Computed values

Within TASK, an O vacancy in the near-interface region of crystalline monoclinic HfO₂(001) on amorphous SiO₂ (site bonded to 2 Hf atoms, 0.8 Å on the monoclinic HfO₂ side of interface 2) (remark: one site in one model; one charge is only metastable; the same calculation in HSE06 missed its lab check) is found to have a thermodynamic transition level ε(-1/-2) referenced to the valence band maximum of monoclinic HfO₂ of 5.53 eV.